Computed values

Crystal	Space group	System	Method	Remark	Result
Ni₂Mn₃	P4/mmm	(001) surface plane, 7.6 Å thick layer	AM05	-	net moment 2.16 μB per atom
Mg₂RaS₃	Immm	(010) surface plane, 5.2 Å thick layer	HSE06	-	ionization potential 5.95 eV
Co₄TiZr₃Ge₄	Cm	-	r2SCAN+rVV10	-	volume 15.1 Å³ per atom
RhIr₂Fe	Pmm2	-	PBEsol	not the ground state	density of states within about 0.2 eV of the Fermi level 1.167 states/eV per atom; mean Fermi velocity 3.379 10⁵ m/s; spin polarisation near the Fermi level -10.47 %; shear modulus (Hill average) 165.1 GPa; Young's modulus (Hill average) 413.8 GPa; largest spin moment on one atom 2.376 μB